edge-site SiF₂-Si bond of a Si10 cluster model of H-terminated Si(100), oxidized in water by a H₂O₂ + HF mixture, 3 extra explicit H2O, preassociated etchant at 1 mol/L, multistep oxidation; PBE0-D3(BJ)/SMD//B3LYP-D4 (remark: this method missed its lab check); relative Gibbs energy of the pre-reactive complex (25 °C, separated reactants as zero) 36.0 kJ/mol; ΔG(INT) vs. separated reactants (adduct, 25 °C) 44.2 kJ/mol; relative Gibbs energy of TS2 at 25 °C (forming Si-O, breaking Si-Si and O-O, transferring H, separated reactants = 0) 48.2 kJ/mol; Gibbs energy ΔG of the post-reactive complex relative to the reactants at infinite separation (25 °C) -484.3 kJ/mol
cleavage of Si-O in Si(C₆H₅)(OH)₂-OSiH₃ by H₃PO₄ in water, Si(C₆H₅)(OH)₂-OSiH₃ being a cluster model of either a low-k film or a silane monolayer, explicit solvation by 3 further H2O, 1 mol dm⁻³ etchant, by an associative mechanism; PBE0-D3(BJ)/SMD//B3LYP-D4 (remark: this method missed its lab check); relative Gibbs energy of the pre-reactive complex (25 °C, separated reactants as zero) 9.3 kJ/mol; free energy of intermediate 1 (adduct) at 25 °C with respect to the separated reactants 50.9 kJ/mol; G_rel of the 2nd TS (H transfer, 25 °C, reference: reactants at infinite separation) 62.2 kJ/mol; G_rel of intermediate 2 (adduct, 25 °C, reference: reactants at infinite separation) 59.6 kJ/mol; Gibbs free energy of TS3 (Si-O bond cleavage) relative to the separated reactants at 25 °C 67.0 kJ/mol; Gibbs energy ΔG of the post-reactive complex relative to the reactants at infinite separation (25 °C) 13.4 kJ/mol
the aqueous cleavage of the Sn-O bond of Sn(CH3)(OH)2-OSn(OH)2CH3 (a cluster model of a tin-oxo resist) by HF, 3 further explicit waters, etchant at 1 mol/L, a path on which the metal first binds the new group; ωB97M-V/C-PCM//B3LYP-D4 (remark: this method missed its lab check; includes the metal's uptake of water; the metal may hold too few waters; forms with a further bridge, which can be much lower, were left out); relative Gibbs energy of the pre-reactive complex (25 °C, separated reactants as zero) -25.3 kJ/mol; activation free energy from the separated reactants to the first transition state (Sn–F bond formation) at 25 °C -13.2 kJ/mol; ΔG(INT) relative to isolated reactants (bond unbroken, new metal-bound group other than H₂O, T = 25 °C) -60.7 kJ/mol; ΔG of TS2 vs. separated reactants (Sn–O cleavage, 25 °C) -33.1 kJ/mol; Gibbs energy ΔG of the post-reactive complex relative to the reactants at infinite separation (25 °C) -42.0 kJ/mol
aqueous reaction of HF₂⁻ and NH₄⁺ with Si(NH₂)(OH)₂-N(SiH₃)₂ (a model cluster for Si3N4) that breaks the Si–N bond, associative reaction path, 1 M etchant as a preformed complex, 3 added explicit waters; ωB97M-V/SMD//B3LYP-D4 (remark: this method missed its lab check); relative Gibbs energy of the pre-reactive complex (25 °C, separated reactants as zero) 8.5 kJ/mol; activation free energy from the separated reactants to the first transition state (Si–F bond formation) at 25 °C 22.7 kJ/mol; free energy of intermediate 1 (adduct) at 25 °C with respect to the separated reactants -20.8 kJ/mol; relative free energy of TS2 at 25 °C (Si-F bond formation, separated reactants taken as zero) 13.1 kJ/mol; G_rel of intermediate 2 (adduct, 25 °C, reference: reactants at infinite separation) -23.0 kJ/mol; ΔG(separated reactants → H-transfer TS3) at 25 °C -0.1 kJ/mol
Si-H scission in SiH₂(CH₃)-H, a cluster model of hydrogen-rich SiC or SiCO, by OH⁻ in water, explicit solvation by 3 further H2O, 1 mol dm⁻³ etchant, by an associative mechanism; PBE0-D3(BJ)/SMD//B3LYP-D4 (remark: this method missed its lab check); relative Gibbs energy of the pre-reactive complex (25 °C, separated reactants as zero) 27.0 kJ/mol; activation free energy from the separated reactants to the first transition state (Si–O bond formation) at 25 °C 58.8 kJ/mol; free energy of intermediate 1 (adduct) at 25 °C with respect to the separated reactants 53.0 kJ/mol; ΔG of TS2 vs. separated reactants (Si–H cleavage, 25 °C) 66.1 kJ/mol; ΔG of the second intermediate vs. separated reactants (bond broken, new group bound to the center, 25 °C) 37.4 kJ/mol; ΔG(separated reactants → H-transfer TS3) at 25 °C 36.4 kJ/mol
Hf–O bond cleavage in HfF₃-OHf(OH)₃ (a cluster model of HfO₂) by HF together with H₃O⁺ in aqueous solution, route starting with metal binding of the new group, in 1 M pre-associated etchant with 3 extra explicit solvent waters; PBE0-D3(BJ)/SMD//B3LYP-D4 (remark: this method missed its lab check; a structure keeps a stray imaginary mode; includes the metal's uptake of water; the metal may hold too few waters; forms with a further bridge, which can be much lower, were left out); relative Gibbs energy of the pre-reactive complex (25 °C, separated reactants as zero) -128.6 kJ/mol
GeH₂(OH)-GeH₃ + HF + H₃O⁺ in water, Ge-Ge bond cleavage (cluster model of germanium), 1 M pre-complexed etchant, +3 explicit H2O, direct reaction, no adduct formed; r2SCAN-D4/SMD//B3LYP-D4 (remark: this method missed its lab check); relative Gibbs energy of the pre-reactive complex (25 °C, separated reactants as zero) 16.9 kJ/mol; transition-state free energy relative to infinitely separated reactants at 25 °C (Ge–F bond forms as Ge–Ge bond breaks, with 3 H transfers) 148.8 kJ/mol; Gibbs energy ΔG of the post-reactive complex relative to the reactants at infinite separation (25 °C) 3.5 kJ/mol
NH₃-mediated hydrolytic Ge–Ge scission of GeH(OH)₂-GeH₃, a cluster model for germanium, in water, explicit solvation by 3 further H2O, 1 mol dm⁻³ etchant, by an associative mechanism; ωB97M-V/SMD//B3LYP-D4 (remark: this method missed its lab check); relative Gibbs energy of the pre-reactive complex (25 °C, separated reactants as zero) 21.0 kJ/mol; free energy of intermediate 1 (adduct) at 25 °C with respect to the separated reactants 55.9 kJ/mol; ΔG‡ of TS2 (Ge–Ge scission, 25 °C) measured from the separated reactants 99.1 kJ/mol; ΔG of the second intermediate vs. separated reactants (bond broken, new group bound to the center, 25 °C) 89.3 kJ/mol; ΔG(separated reactants → H-transfer TS3) at 25 °C 107.7 kJ/mol; Gibbs energy ΔG of the post-reactive complex relative to the reactants at infinite separation (25 °C) 11.4 kJ/mol
aqueous-phase hydrolysis of the Si-O linkage by water in the Si(GeH₃)₃-OH cluster representing SiGe, associative mechanism, in pure water, 3 extra water molecules treated explicitly; PBE0-D3(BJ)/SMD//B3LYP-D4 (remark: this method missed its lab check); relative Gibbs energy of the pre-reactive complex (25 °C, separated reactants as zero) 8.5 kJ/mol; ΔG(INT) vs. separated reactants (adduct, 25 °C) 79.2 kJ/mol; Gibbs energy ΔG of the post-reactive complex relative to the reactants at infinite separation (25 °C) 6.5 kJ/mol
aqueous cleavage of the Ge-Ge bond of Ge(OGeH3)2(GeH3)-GeH3 (a cluster model of germanium under its native oxide) by HF, explicit solvation by 3 further H2O, 1 mol dm⁻³ etchant, by an associative mechanism; r2SCAN-D4/SMD//B3LYP-D4 (remark: this method missed its lab check); relative Gibbs energy of the pre-reactive complex (25 °C, separated reactants as zero) 13.3 kJ/mol; Gibbs free energy of the first transition state (Ge-F bond formation and 2 H transfers) relative to the separated reactants at 25 °C 58.7 kJ/mol; free energy of intermediate 1 (adduct) at 25 °C with respect to the separated reactants 51.7 kJ/mol; ΔG of the second intermediate vs. separated reactants (bond broken, new group bound to the center, 25 °C) 105.1 kJ/mol; ΔG(separated reactants → H-transfer TS3) at 25 °C 102.1 kJ/mol; Gibbs energy ΔG of the post-reactive complex relative to the reactants at infinite separation (25 °C) 4.2 kJ/mol
acid-promoted Zr-O bond hydrolysis of Zr(OSiH₃)₂(OH)-OSiH₃ by H₃O⁺ in aqueous solution (cluster model of Zr silicate), explicit solvation by 3 extra waters, 1 molar etchant, hydrolytic mechanism; LC-ωPBE-D3(BJ)/SMD//B3LYP-D4 (remark: this method missed its lab check; includes the metal's uptake of water; the metal may hold too few waters; forms with a further bridge, which can be much lower, were left out); relative Gibbs energy of the pre-reactive complex (25 °C, separated reactants as zero) -44.7 kJ/mol; ΔG_TS relative to the free reactants for Zr–O bond scission at 25 °C 1.4 kJ/mol; Gibbs energy ΔG of the post-reactive complex relative to the reactants at infinite separation (25 °C) -12.6 kJ/mol
wet-etch step in which aqueous OH⁻ cleaves Si(OH)₃-F at the Si-F bond, explicit solvation by 4 further H2O, 1 mol dm⁻³ etchant, by an associative mechanism; DLPNO-CCSD(T)/CBS//B3LYP-D4 plus ωB97M-V/SMD solvation (remark: this method missed its lab check); relative Gibbs energy of the pre-reactive complex (25 °C, separated reactants as zero) -22.0 kJ/mol; Gibbs free energy of the first transition state (Si-O bond formation and 2 H transfers) relative to the separated reactants at 25 °C 26.5 kJ/mol; ΔG(INT) vs. separated reactants (adduct, 25 °C) -20.7 kJ/mol; ΔG of TS2 vs. separated reactants (Si–F cleavage, 25 °C) -4.5 kJ/mol; Gibbs energy ΔG of the post-reactive complex relative to the reactants at infinite separation (25 °C) -34.0 kJ/mol
aqueous-phase hydrolysis of the Si-O linkage by water in the SiF₃-OSi(OH)₃ cluster representing SiO₂, associative mechanism, in pure water, 6 extra water molecules treated explicitly; PBE0-D3(BJ)/SMD//B3LYP-D4 (remark: this method missed its lab check); relative Gibbs energy of the pre-reactive complex (25 °C, separated reactants as zero) 4.6 kJ/mol; activation free energy from the separated reactants to the first transition state (Si–O bond formation) at 25 °C 12.8 kJ/mol; free energy of intermediate 1 (adduct) at 25 °C with respect to the separated reactants -11.7 kJ/mol; G_rel of intermediate 2 (adduct, 25 °C, reference: reactants at infinite separation) -15.7 kJ/mol; ΔG(separated reactants → H-transfer TS3) at 25 °C 16.6 kJ/mol; Gibbs energy ΔG at 25 °C of the third intermediate (an adduct) referenced to infinitely separated reactants 13.8 kJ/mol
oxidation of the Si-Si bond of a cluster-model native oxide of silicon, SiH(OSiH₃)(SiH₃)-SiH₃, by H₂O₂ with added HF in water, 3 extra explicit H2O, preassociated etchant at 1 mol/L, multistep oxidation; PBE0-D3(BJ)/SMD//B3LYP-D4 (remark: this method missed its lab check); relative Gibbs energy of the pre-reactive complex (25 °C, separated reactants as zero) 28.3 kJ/mol; ΔG(INT) vs. separated reactants (adduct, 25 °C) 73.8 kJ/mol; relative Gibbs energy of TS2 at 25 °C (forming Si–O, breaking Si–Si and O–O, 2 H transfers, separated reactants = 0) 93.8 kJ/mol; Gibbs energy ΔG of the post-reactive complex relative to the reactants at infinite separation (25 °C) -482.6 kJ/mol
HF₂⁻-induced splitting of the Si–N bond of the water-solvated silicon nitride cluster Si(NH₂)₂(OH)-NHSiH₃, no additional explicit H2O molecules, 1 mol/L etchant, associative route; LC-ωPBE-D3(BJ)/SMD//B3LYP-D4 (remark: this method missed its lab check; with so few waters the separated reactants lie too high, so the etchant seems too reactive); relative Gibbs energy of the pre-reactive complex (25 °C, separated reactants as zero) 11.8 kJ/mol; activation free energy from the separated reactants to the first transition state (Si–F bond formation) at 25 °C 61.5 kJ/mol; free energy of intermediate 1 (adduct) at 25 °C with respect to the separated reactants -9.1 kJ/mol; G_rel of the 2nd TS (H transfer, 25 °C, reference: reactants at infinite separation) 67.9 kJ/mol; G_rel of intermediate 2 (adduct, 25 °C, reference: reactants at infinite separation) 22.1 kJ/mol; Gibbs energy ΔG of the post-reactive complex relative to the reactants at infinite separation (25 °C) -24.3 kJ/mol
the aqueous cleavage of the Si-N bond of SiF3-NHCH3 (a cluster model of SiCN) by water (helped by H3PO4), 3 further explicit waters, etchant at 1 mol/L, associative path; PBE0-D3(BJ)/SMD//B3LYP-D4 (remark: this method missed its lab check); relative Gibbs energy of the pre-reactive complex (25 °C, separated reactants as zero) 24.5 kJ/mol; free energy of intermediate 1 (adduct) at 25 °C with respect to the separated reactants 4.0 kJ/mol; ΔG‡ of TS2 (2 H transfers) measured from the separated reactants at 25 °C 14.7 kJ/mol; G_rel of intermediate 2 (adduct, 25 °C, reference: reactants at infinite separation) -49.2 kJ/mol; ΔG‡ for Si-O bond formation via TS3 measured from the separated reactants at 25 °C -23.0 kJ/mol; Gibbs energy ΔG at 25 °C of the third intermediate (an adduct) referenced to infinitely separated reactants -57.0 kJ/mol
the aqueous cleavage of the Si-N bond of SiF3-N(CH3)2 (a cluster model of SiCN) by water (helped by H3PO4), 3 further explicit waters, etchant at 1 mol/L, associative path; LC-ωPBE-D3(BJ)/SMD//B3LYP-D4 (remark: this method missed its lab check); relative Gibbs energy of the pre-reactive complex (25 °C, separated reactants as zero) 24.7 kJ/mol; ΔG‡(TS1) vs. separated reactants (Si–O formation + H transfer, 25 °C) 31.6 kJ/mol; free energy of intermediate 1 (adduct) at 25 °C with respect to the separated reactants -50.5 kJ/mol; relative free energy of TS2 at 25 °C (Si-O bond formation, separated reactants taken as zero) -21.1 kJ/mol; G_rel of intermediate 2 (adduct, 25 °C, reference: reactants at infinite separation) -69.8 kJ/mol; free-energy change from the separated reactants to the third transition state at 25 °C (breaking of the Si-O bond and transfer of 2 H) -6.6 kJ/mol
oxidation of SiF₃–Ge(GeH₃)₃ (SiGe model cluster) at the Si–Ge bond by CH3COOOH(aq), 3 extra explicit H2O, [etchant] = 1 M, multistep oxidation pathway; ωB97M-V/C-PCM//B3LYP-D4 (remark: this method missed its lab check); relative Gibbs energy of the pre-reactive complex (25 °C, separated reactants as zero) 32.0 kJ/mol; ΔG‡(TS1) vs. separated reactants (Si–O formation + H transfer, 25 °C) 44.0 kJ/mol; free energy of intermediate 1 (adduct) at 25 °C with respect to the separated reactants 48.5 kJ/mol; relative free energy of TS2 at 25 °C (Si-O bond formation, separated reactants taken as zero) 70.8 kJ/mol; G_rel of intermediate 2 (adduct, 25 °C, reference: reactants at infinite separation) 35.3 kJ/mol; Gibbs energy of the third transition state relative to the separated reactants (Ge-O forms, Si-Ge breaks and O-O breaks, 25 °C) 58.8 kJ/mol
hydrolytic cleavage in water of the silicon–bromine bond on a halogen-etched silicon surface modeled as a Si(SiH₃)₃–Br cluster, in water alone, 1 additional explicit solvent water, associative mechanism; ωB97M-V/C-PCM//B3LYP-D4 (remark: this method missed its lab check); relative Gibbs energy of the pre-reactive complex (25 °C, separated reactants as zero) 20.8 kJ/mol; activation free energy from the separated reactants to the first transition state (Si–O bond formation) at 25 °C 22.6 kJ/mol; ΔG(INT) vs. separated reactants (adduct, 25 °C) 17.3 kJ/mol; Gibbs energy ΔG of the post-reactive complex relative to the reactants at infinite separation (25 °C) 21.7 kJ/mol
rupture of the Hf–N bond of HfF₃-NHHf(OH)₃ (a molecular model of the oxidised surface of hafnium nitride) by the HF₂⁻ anion in water, 3 additional explicit water molecules, 1 M etchant, pathway in which the metal first binds the incoming group; r2SCAN-D4/SMD//B3LYP-D4 (remark: this method missed its lab check; includes the metal's uptake of water; the metal may hold too few waters; forms with a further bridge, which can be much lower, were left out); relative Gibbs energy of the pre-reactive complex (25 °C, separated reactants as zero) -169.3 kJ/mol; activation free energy from the separated reactants to the first transition state (Hf–F bond formation) at 25 °C -142.2 kJ/mol; Gibbs free energy of the first intermediate (bond intact, new non-water ligand on the metal) relative to the separated reactants at 25 °C -229.7 kJ/mol; ΔG(TS2, Hf–F formation + H transfer) vs. separated reactants at 25 °C -206.9 kJ/mol; Gibbs free energy change at 25 °C from the separated reactants to the second intermediate, with the bond intact and a new non-water ligand on the metal center -265.5 kJ/mol; Gibbs free energy of TS3 (Hf-N bond cleavage) relative to the separated reactants at 25 °C -201.8 kJ/mol
the aqueous cleavage of the Ge-O bond of Ge(OH)3-OH by acid hydrolysis with H3O⁺, 3 further explicit waters, etchant at 1 mol/L, associative path; LC-ωPBE-D3(BJ)/SMD//B3LYP-D4 (remark: this method missed its lab check; probably too high, as the hydronium must stay beside the bond); relative Gibbs energy of the pre-reactive complex (25 °C, separated reactants as zero) 31.2 kJ/mol; ΔG‡(TS1) vs. separated reactants (Ge–O formation + H transfer, 25 °C) 50.8 kJ/mol; ΔG(INT) vs. separated reactants (adduct, 25 °C) 49.5 kJ/mol; relative Gibbs energy of TS2 (Ge-O cleavage and H transfer, 25 °C, separated reactants = 0) 50.9 kJ/mol; Gibbs energy ΔG of the post-reactive complex relative to the reactants at infinite separation (25 °C) 29.2 kJ/mol
the aqueous cleavage of the Ge-Si bond of Ge(SiH3)(OH)2-SiH3 (a cluster model of SiGe) by OH⁻, 4 further explicit waters, etchant at 1 mol/L, associative path; ωB97M-V/SMD//B3LYP-D4 (remark: this method missed its lab check); relative Gibbs energy of the pre-reactive complex (25 °C, separated reactants as zero) 2.7 kJ/mol; ΔG‡(TS1) vs. separated reactants (Ge–O formation + H transfer, 25 °C) 26.2 kJ/mol; free energy of intermediate 1 (adduct) at 25 °C with respect to the separated reactants 14.6 kJ/mol; ΔG of TS2 vs. separated reactants (Ge–Si cleavage, 25 °C) 70.6 kJ/mol; ΔG of the second intermediate vs. separated reactants (bond broken, new group bound to the center, 25 °C) 63.5 kJ/mol; ΔG(separated reactants → H-transfer TS3) at 25 °C 70.5 kJ/mol
Si-Si bond-breaking attack of OH⁻(aq) on the SiH(SiH₃)₂-SiH₃ cluster model of silicon, explicit solvation by 4 further H2O, 1 mol dm⁻³ etchant, by an associative mechanism; ωB97M-V/C-PCM//B3LYP-D4 (remark: this method missed its lab check); relative Gibbs energy of the pre-reactive complex (25 °C, separated reactants as zero) 39.0 kJ/mol; activation free energy from the separated reactants to the first transition state (Si–O bond formation) at 25 °C 44.4 kJ/mol; free energy of intermediate 1 (adduct) at 25 °C with respect to the separated reactants 36.0 kJ/mol; ΔG‡ of TS2 (Si–Si scission, 25 °C) measured from the separated reactants 54.8 kJ/mol; ΔG of the second intermediate vs. separated reactants (bond broken, new group bound to the center, 25 °C) 44.5 kJ/mol; ΔG(separated reactants → H-transfer TS3) at 25 °C 44.9 kJ/mol
the aqueous cleavage of the Si-Si bond of Si(OH)3-SiH2SiH3 (a cluster model of silicon) by F⁻, 3 further explicit waters, etchant at 1 mol/L, associative path; r2SCAN-D4/SMD//B3LYP-D4 (remark: this method missed its lab check); relative Gibbs energy of the pre-reactive complex (25 °C, separated reactants as zero) 2.8 kJ/mol; activation free energy from the separated reactants to the first transition state (Si–F bond formation) at 25 °C 36.1 kJ/mol; free energy of intermediate 1 (adduct) at 25 °C with respect to the separated reactants 19.8 kJ/mol; ΔG‡ of TS2 (Si–Si scission, 25 °C) measured from the separated reactants 34.9 kJ/mol; ΔG of the second intermediate vs. separated reactants (bond broken, new group bound to the center, 25 °C) 5.7 kJ/mol; ΔG(separated reactants → H-transfer TS3) at 25 °C 3.3 kJ/mol
the aqueous oxidation of the Ge-Ge bond of GeH2(GeH3)-GeH3 (a cluster model of germanium) by H2O2, 2 further explicit waters, etchant at 1 mol/L, one-step oxidation; PBE0-D3(BJ)/SMD//B3LYP-D4 (remark: this method missed its lab check); relative Gibbs energy of the pre-reactive complex (25 °C, separated reactants as zero) 25.2 kJ/mol; ΔG‡ (separated-reactant reference), 2 Ge-O bonds form while Ge-Ge and O-O break, 25 °C 160.0 kJ/mol; Gibbs energy ΔG of the post-reactive complex relative to the reactants at infinite separation (25 °C) -317.1 kJ/mol
the aqueous cleavage of the Hf-O bond of Hf(OH)3-OHf(OH)3 (a cluster model of HfO2) by F⁻, 4 further explicit waters, etchant at 1 mol/L, a path on which the metal first binds the new group; LC-ωPBE-D3(BJ)/SMD//B3LYP-D4 (remark: this method missed its lab check; includes the metal's uptake of water; the metal may hold too few waters; forms with a further bridge, which can be much lower, were left out); relative Gibbs energy of the pre-reactive complex (25 °C, separated reactants as zero) -97.7 kJ/mol; activation free energy from the separated reactants to the first transition state (Hf–F bond formation) at 25 °C -68.0 kJ/mol; ΔG(INT) relative to isolated reactants (bond unbroken, new metal-bound group other than H₂O, T = 25 °C) -141.1 kJ/mol; ΔG of TS2 vs. separated reactants (Hf–O cleavage, 25 °C) -81.8 kJ/mol; Gibbs energy ΔG of the post-reactive complex relative to the reactants at infinite separation (25 °C) -121.5 kJ/mol
Si-C bond oxidation in Si(OSiH₃)(OH)₂-CH₃ (cluster model of a low-k organosilicate) by HO₂⁻, aqueous phase, 3 extra explicit H2O, [etchant] = 1 M, multistep oxidation pathway; PBE0-D3(BJ)/SMD//B3LYP-D4 (remark: this method missed its lab check); relative Gibbs energy of the pre-reactive complex (25 °C, separated reactants as zero) -15.7 kJ/mol; activation free energy from the separated reactants to the first transition state (Si–O bond formation) at 25 °C 40.8 kJ/mol; ΔG(INT) vs. separated reactants (adduct, 25 °C) 18.3 kJ/mol; second-transition-state Gibbs free energy relative to the reactant asymptote, C-O forms, Si-C breaks, O-O breaks and H transfer, 25 °C 101.8 kJ/mol; Gibbs energy ΔG of the post-reactive complex relative to the reactants at infinite separation (25 °C) -330.4 kJ/mol
neutral hydrolysis in water of the Zr–O bond in the Zr silicate cluster model ZrF₃–OSi(OH)₃, neat H₂O, hydrolytic route, 3 added explicit H₂O; PBE0-D3(BJ)/SMD//B3LYP-D4 (remark: this method missed its lab check; includes the metal's uptake of water; the metal may hold too few waters; forms with a further bridge, which can be much lower, were left out); relative Gibbs energy of the pre-reactive complex (25 °C, separated reactants as zero) -65.4 kJ/mol; ΔG_TS relative to the free reactants for Zr–O bond scission at 25 °C -7.0 kJ/mol; Gibbs energy ΔG of the post-reactive complex relative to the reactants at infinite separation (25 °C) -39.7 kJ/mol
the aqueous oxidation of the Si-Si bond of SiH2(SiH3)-SiH3 (a cluster model of silicon) by H2O2, 4 further explicit waters, etchant at 1 mol/L, multistep oxidation; ωB97M-V/SMD//B3LYP-D4 (remark: this method missed its lab check); relative Gibbs energy of the pre-reactive complex (25 °C, separated reactants as zero) 28.5 kJ/mol; free energy of the intermediate before bond cleavage with respect to the isolated reactants at 25 °C 94.8 kJ/mol; ΔG(isolated reactants → TS2) at 25 °C (Si-O forms while Si-Si and O-O break in TS2) 118.6 kJ/mol; Gibbs energy ΔG of the post-reactive complex relative to the reactants at infinite separation (25 °C) -467.8 kJ/mol
cleavage of Ge–O in Ge(GeH₃)₃–OGeH₃ by HF (aq.), native Ge oxide cluster model, explicit solvation by 3 further H2O, 1 mol dm⁻³ etchant, by an associative mechanism; ωB97M-V/C-PCM//B3LYP-D4 (remark: this method missed its lab check); relative Gibbs energy of the pre-reactive complex (25 °C, separated reactants as zero) 24.2 kJ/mol; ΔG(INT) vs. separated reactants (adduct, 25 °C) 13.9 kJ/mol; Gibbs energy ΔG of the post-reactive complex relative to the reactants at infinite separation (25 °C) 15.3 kJ/mol
N(CH₃)₄⁺-assisted Si–Ge cleavage by aqueous OH⁻ in the Si(GeH₃)₃-GeH₃ model of SiGe, associative reaction path, 1 M etchant as a preformed complex, 3 added explicit waters; ωB97M-V/SMD//B3LYP-D4 (remark: this method missed its lab check); relative Gibbs energy of the pre-reactive complex (25 °C, separated reactants as zero) 26.5 kJ/mol; activation free energy from the separated reactants to the first transition state (Si–O bond formation) at 25 °C 44.1 kJ/mol; free energy of intermediate 1 (adduct) at 25 °C with respect to the separated reactants 29.0 kJ/mol; ΔG of the second intermediate vs. separated reactants (bond broken, new group bound to the center, 25 °C) 19.5 kJ/mol; ΔG(separated reactants → H-transfer TS3) at 25 °C 28.1 kJ/mol; Gibbs energy ΔG of the post-reactive complex relative to the reactants at infinite separation (25 °C) -45.0 kJ/mol
the aqueous cleavage of the In-P bond of In(OH)2(H2O)-PH2 (a cluster model of InP) by acid hydrolysis with H3O⁺, 6 further explicit waters, etchant at 1 mol/L, hydrolysis; ωB97M-V/SMD//B3LYP-D4 (remark: this method missed its lab check; includes the metal's uptake of water; the metal may hold too few waters); relative Gibbs energy of the pre-reactive complex (25 °C, separated reactants as zero) -50.6 kJ/mol; relative Gibbs free energy of transition state 1 (H transfer, 25 °C, separated reactants = 0) 37.4 kJ/mol; Gibbs energy of the reaction intermediate referenced to the infinitely separated reactants (bond still intact, nothing newly coordinated to the metal except water, 25 °C) -26.9 kJ/mol; Gibbs energy ΔG of the post-reactive complex relative to the reactants at infinite separation (25 °C) -33.4 kJ/mol